amorphous In-Ga-Zn-O (In:Ga:Zn = 1:3:6), O atom (bonded to 1 Ga and 2 Zn; 3.83 Å from the defect) at an O vacancy (charge 0; the missing O was bonded to 1 Ga and 3 Zn; nearest metals Zn at 1.5 Å, Ga at 2.2 Å, Zn at 2.4 Å, Zn at 2.6 Å and Ga at 3.1 Å) by HSE06 on r2SCAN geometries (remark: such values missed their lab check; a learned potential made the glass; it may ionize in a larger cell; the sign means little, as η is near 1) → quadrupole coupling C_Q of ¹⁷O -4.98 MHz
amorphous indium gallium oxide with an atomic In:Ga ratio of 1:5, O atom (neighbours Ga at 1.85 Å (which has 4 O), Ga at 1.91 Å (4 O), Ga at 1.96 Å (4 O); 2.23 Å from the defect) at an O vacancy (charge +2; the missing O was bonded to 3 Ga; nearest metals Ga at 1.8 Å, Ga at 2.3 Å, Ga at 2.4 Å, Ga at 2.5 Å and In at 3.5 Å) by r2SCAN with half a core hole (remark: such values missed their lab check; a learned potential made the glass) → shift of the onset of the O K-edge absorption (relative to the same atom without the defect) 0.14 eV, shift of the centroid of the O K-edge absorption (relative to the same atom without the defect) -0.17 eV
perovskite cell of 8 SrZrO₃ units with co-substitution of 1 Zr by Mg and 2 Sr by La, stress-free P1 cell, most stable ordering found, pseudocubic frame with a ≤ b ≤ c, single-domain state at 0 K, strain held fixed by DFT (LDA) (remark: the same calculation in r2SCAN+rVV10 missed its lab check; the cell is polar, so this may be a frozen ferroelectric's response) → mean static permittivity 30.5, static permittivity along a 31.7, static permittivity along b 30.2, static permittivity along c 29.5
boron adatom on rhodium (110) by transition-state theory on r2SCAN+rVV10 with PBEsol's prefactor (remark: this method missed its lab check on barriers; the slab's magnetism may be an artefact) → rate per path of hopping in the easiest direction (25 °C) 360000 s⁻¹, rate per path of hopping in the easiest direction (100 °C) 1.1e+07 s⁻¹, rate per path of hopping in the easiest direction (250 °C) 6e+08 s⁻¹, rate per path of hopping in the easiest direction (400 °C) 5.5e+09 s⁻¹
S in place of one Si atom in the top plane of the Si/Ti-terminated Ti5Si3(0001) surface by RPBE on rescaled rev-vdW-DF2 geometries (remark: the same calculation in rev-vdW-DF2 missed its lab check on pure metals; reference state: not fully relaxed) → segregation energy (from the like site 5.1 Å deep, negative if this site is favored) -1.54 eV
gaseous InEt(hmds), name: (bis(trimethylsilyl)amido)(ethyl)indium by binary-encounter-Bethe (BEB) theory on G0W0 levels//ωB97X-D3(BJ) (remark: not checked against measurements) → electron-impact ionization rate coefficient (Maxwellian electrons, kT = 2 eV) 1.5e-15 m³/s, electron-impact ionization rate coefficient (Maxwellian electrons, kT = 3 eV) 1e-14 m³/s, electron-impact ionization rate coefficient (Maxwellian electrons, kT = 5 eV) 6e-14 m³/s, electron-impact ionization rate coefficient (Maxwellian electrons, kT = 10 eV) 2.9e-13 m³/s
amorphous In-Ga-Zn oxide (In:Ga:Zn = 1:3:2), Zn atom (bonded to 4 O; 2.38 Å from the defect) at interstitial H (charge -1; as a hydroxyl; nearest metals Zn at 2.4 Å, Zn at 2.4 Å, Zn at 2.4 Å, Ga at 2.6 Å and In at 2.7 Å) by DFT-r2SCAN (remark: such values missed their lab check; a learned potential made the glass; metals trap two of the electrons, and in HSE06 such forms are almost never as stable as charge +1; includes a lasting rearrangement of the glass) → quadrupole coupling C_Q of ⁶⁷Zn -25.1 MHz, field-gradient asymmetry η 0.43
clean Pt(111), ordered monolayer of the carboxylic acid C12H24O2 (R-COOH → RCOO* + ½ H2, R = undecyl), surface density 5 molecules per nm², 1 in each cell by rev-vdW-DF2 → number of gauche bonds in the tails 0 per cell, mean number of bonds to the surface 2 per molecule, mean bond length from the molecule's O to the surface's Pt 2.12 Å
regular Ge-Ge bond with added H and F near the interface of GeO2 on Ge(001), located in Ge, interface 1 at a distance of 1.1 Å by DFT-HSE06 (remark: one site in one model; not checked against measurements) → binding energy (positive if bound) relative to a free H atom and a free F atom (charge 0 before and after) 5.77 eV, binding energy (positive if bound) relative to a free H atom and a free F atom (Fermi level at the VBM of Ge) 5.77 eV, binding energy (positive if bound) relative to a free H atom and a free F atom (Fermi level at mid-gap of Ge) 5.77 eV, binding energy (positive if bound) relative to a free H atom and a free F atom (Fermi level at the CBM of Ge) 5.77 eV
the reaction CH3CH2CH3* → CH3CHCH3* + H* on Al-terminated NiAl(100) by RPBE//rev-vdW-DF2 → energy of the transition state relative to the gas-phase reactant 1.35 eV
bimolecular gas-phase abstraction step F + Al(CH₃)₃ → Al(CH₂)(CH₃)₂ + HF by ωB97M-V on a saddle from the learned potential OrbMol-v2 (remark: not checked against measurements; DFT didn't confirm this saddle) → transition-state electronic energy relative to the separated reactants (doublet path) -176.8 kJ/mol
partially Cl-exchanged GaN(101̄0) (2.0 OH per nm² replaced by Cl), originally with one OH on each top Ga and one H on each top N, A = 0.99 nm² per surface cell by r2SCAN+rVV10 → mean Bader charge (added Cl bonded to 1 Ga) -0.63 e, mean Cl-Ga bond length (added Cl bonded to 1 Ga) 2.181 Å